Computed values

When Pb on Zn's site in zinc-blende ZnS (F-43m) (net spin 0 μB at charge +2 and 1 μB at charge +1) is calculated with HSE06 hybrid DFT (remark: such values missed their lab check), the reorganization energy in charge state +2, from the optimized geometry of charge state +1 is 0.52 eV, the Huang–Rhys factor for lattice relaxation after the charge-state change +1 → +2, evaluated in charge state +2 is 16, the effective harmonic phonon energy of the q = +2 potential energy curve in the +2/+1 configuration coordinate diagram is 32 meV, the reorganization energy in charge state +1, from the optimized geometry of charge state +2 is 0.60 eV, the Huang–Rhys factor for lattice relaxation after the charge-state change +2 → +1, evaluated in charge state +1 is 19 and the effective harmonic phonon energy of the q = +1 potential energy curve in the +2/+1 configuration coordinate diagram is 31 meV.
We ran r2SCAN+rVV10//rev-vdW-DF2 on the reaction Ni(dmap)* → Ni* + dmap* on Ni/Si-terminated NiSi(010) (axes b < a < c) (dmap: 1-dimethylamino-2-propoxide) (remark: the same calculation in rev-vdW-DF2 missed its lab check) and found that its activation energy (Ea) relative to the adsorbed reactant state is 0.80 eV.
We ran PBE0-D3(BJ)//ωB97X-D3(BJ) on the gas-phase dissociative ionization e⁻ + NiMe2(tmeda) → NiMe(tmeda)⁺ + CH3 + 2 e⁻ (tmeda: tetramethylethylenediamine) (remark: not checked against measurements) and found that its thermodynamic energy threshold E_thr at 0 K is 7.05 eV.
We ran rev-vdW-DF2 on the reaction TiBr4* → TiBr3* + Br* on Al-terminated γ-TiAl(110) precovered with 8.8 H per nm² (surface cell area 1.37 nm²) and found that its TS Ti···Br distance (bond cleavage) is 3.57 Å, its absolute value of the transition-state imaginary frequency, frozen slab is 10 cm^-1, its transition-state net Bader charge of the adsorbate is -1.66 e and its E_ZPE(TS) − E_ZPE(IS) is -0.01 eV.